DFT results

monoclinic I$_{2}$Pb$_{3}$SSe (Cm), (1+1) SL by GGA-PBEsol => mean atomic volume 34.6 Å³/atom
trigonal BiGeInSe (P3m1) by MACE-MPA-0+D3(BJ) (machine-learned potential) => stiffness matrix element C44 13.76 GPa, frequency of the highest optical mode at Γ in the computed cell 222.6 1/cm, VRH Poisson's ratio 0.360
trigonal ordered Al$_{0.5}$Ga$_{0.5}$N (P3m1), (1+1) SL by vdW-DF-cx => aggregate shear-wave velocity V$_{S}$ 4.867 km s⁻¹, θ$_{D}$ from elastic constants 721.0 K
Hf2GaC (R3m) by MS-B86bl => average DOS within approximately ±0.4 eV of the Fermi level 0.337 states/eV per atom
LaYN2 (P4/mmm), 3 + 3 superlattice by optB88-vdW => average DOS within approximately ±0.4 eV of the Fermi level 0.128 states/eV per atom
LaRuIrAsSi (P4mm), 2 + 2 superlattice by r²SCAN => mean atomic volume 18.1 Å³/atom
tetragonal AuTaZr$_{2}$ (P4/mmm) by GGA-PBEsol => formation energy from the elements -0.28 eV atom⁻¹
HfVTe4 (P-3m1), 1 + 1 superlattice by r2SCAN+D3(BJ) => total magnetic moment per atom 0.21 μ_B/atom